Calculated properties

RPBE ΔSCF on r2SCAN+rVV10 geometries predicts that an O atom (in C6H5CoO; bonded to C) of the adsorbed product of the step CoCp(CO)2 → Co(C5H5)(CO)* + CO* on clean (111) surface of platinum (coverage 0.94 × 10¹⁴ cm⁻²) (remark: not checked against measurements; not fully relaxed in its magnetic state; the product may have lower forms) has a ΔE_B(O 1s) + Φ(adsorbate-free surface), relative to gaseous (C5H5)Co(CO)2, O bonded to C of -2.27 eV.
r2SCAN gives an H on metal at an O vacancy holding one H (charge -1; with two electrons trapped on metals) in a-In–Ga–Zn–O with cation ratio In:Ga:Zn = 1:1:4 (remark: such values missed their lab check, which had only other elements; a learned potential made the glass; most sites may ionize in a larger cell; some sites include a lasting rearrangement of the glass; most sites are probably less stable than at charge +1) a ⟨abs(C_Q)⟩ of ²H over 9 sites bonded to 2 Zn of 0.063 MHz and a ⟨abs(C_Q)⟩ of ²H over 3 sites bonded to 3 Zn of 0.046 MHz.
LAK on r2SCAN geometries predicts that an O atom (bonded to 4 In; 2.47 Å from the defect) at interstitial H (charge -1; as H on metal; nearest metals In at 1.8 Å, In at 1.9 Å, In at 2.1 Å, Zn at 3.1 Å and In at 3.4 Å) in amorphous ternary oxide containing indium and zinc in a mole ratio of 5 to 1 (remark: such values missed their lab check; a learned potential made the glass; the structure isn't a minimum in HSE06; usually not the lowest form at this charge) has a nuclear quadrupole coupling constant C_Q of ¹⁷O of -2.07 MHz.
RPBE + harmonic transition-state theory on rescaled rev-vdW-DF2 geometries and vibrations predicts that out-diffusion of C at the C54-TiSi₂(131) surface terminated by both Si and Ti (axes a < b < c, 1.4 C atoms/nm², from the most stable site at most 2.15 Å below the surface to the most stable surface site) (remark: not checked against measurements; a host atom moved far off its site; a lower minimum on the inner side makes the barrier from there higher; the highest saddle may be that of a move along the surface; rough, as the saddle is mainly a motion of other atoms; the saddle leads to a state with a displaced host atom) has a decimal logarithm of the rate constant k in reciprocal seconds at 200 °C of 10.0, a decimal logarithm of the rate constant k in reciprocal seconds at 300 °C of 10.5 and a decimal logarithm of the rate constant k in reciprocal seconds at 400 °C of 10.9.
RPBE on rescaled r2SCAN geometries gives a free-standing 1.16 nm diameter [110] nanowire of AuAl2 (Fm-3m) (25 atoms per repeat, as Al16Au9) (remark: this method missed its lab check on elements' work functions) a WF of 4.15 eV.
r2SCAN+rVV10 gives a (100) slab in vacuum with 8 cation layers cleaved from bulk rock-salt ZnO (space group Fm-3m) (2 by 2 cell, each surface having taken up 2 HF for every 36 Å²) (remark: the same calculation in HSE06 missed its lab check; sensitive to the arrangement of H; the k-mesh can miss a band edge) an ionisation energy from the bulk band edge (mean of both faces) of 4.29 eV.
HSE06 on r2SCAN geometries gives an O atom (bonded to 4 Zn at 1.95 to 2.03 Å) in a-In–Ga–Zn–O with cation ratio In:Ga:Zn = 1:1:2 (pristine structure from quench run 8) (remark: such values missed their lab check; a learned potential made the glass) a nuclear quadrupole coupling constant C_Q of ¹⁷O of -1.82 MHz.
PBEsol predicts that (Be, Zr) co-doped layered hexagonal GaN with 4.17% Be and 4.17% Zr on the cation sites, layers held flat (0 GPa, Ga₄₄Be₂Zr₂N₄₈ quasirandom supercell, single configuration) (remark: not checked against measurements) has an a-axis lattice constant of 3.304 Å and a unit-cell edge c of 4.743 Å.
LAK on r2SCAN geometries predicts that an O atom (bonded to 3 Zn; 3.07 Å from the defect) at an O vacancy (charge 0; the missing O was bonded to 1 Ga and 3 Zn; nearest metals Zn at 1.7 Å, Zn at 1.8 Å, Zn at 1.9 Å, Ga at 3.0 Å and Zn at 3.2 Å) in amorphous Ga-Zn oxide (Ga:Zn = 1:2) (remark: such values missed their lab check; a learned potential made the glass; includes a lasting rearrangement of the glass) has a nuclear quadrupole coupling constant C_Q of ¹⁷O of 4.16 MHz.
r2SCAN+rVV10 predicts that a C atom (bonded to 3 H and C; one of 2 alike) of intact adsorbed HNEt2 on bare Rh(111) (coverage 1.01 per nm²) has a smallest bonded C–H distance of 1.09 Å, a largest bond length d(C–H) of 1.10 Å, an internuclear distance of the carbon-carbon bond of 1.51 Å and a Δz above the uppermost heavy atom of the adsorbate-free surface of 3.2 Å.
ωB97X-D3(BJ) predicts that gaseous LaCl2(OtBu)⁻ (doublet, anion of: (tert-butoxo)dichlorolanthanum) has an energy of zero-point vibrations of 3.448 eV.
HSE06 gives C on O's site next to interstitial H in bixbyite In2O3 (Ia-3) (net spin 1 μB at charge 0 and 0 μB at charge -1) (remark: one charge is never the lowest (negative U); the carrier changes its orbital on the way; the host also self-traps holes; such barriers missed their lab check, and real ones can be far lower) a Marcus hole-capture barrier, q = -1 of 0.46 eV.